Simulation summary

PBEsol run on Na₃AgF₃Br (Pm3̄m) finished: B0 = 38 GPa